Simulation summary

| Compound | Space group | Theory | Result |
|---|---|---|---|
| AgBi2PdO6 | R3 | r²SCAN | ⟨V_Bader⟩(Ag) 16.4 Å³; ⟨V_Bader⟩(Bi) 17.8 Å³; ⟨V_Bader⟩(Pd) 11.3 Å³; ⟨V_Bader⟩(O) 12.8 Å³ |
| Sr2CaAg2Al7 | R-3m | r²SCAN | interband contribution to ε2 at 3 eV 12; interband contribution to ε2 at 5 eV 4.0 |
| Y2Ni12P7 | P-6 | r²SCAN | ε1 at 633 nm -0.04; Im(ε) at 633 nm 15 |
| La4Pd3Ge | Pmm2 | r²SCAN | lightness in the CIE L*a*b* color space 75; CIELAB a* 0.00; b* value 6; chroma C* 6 |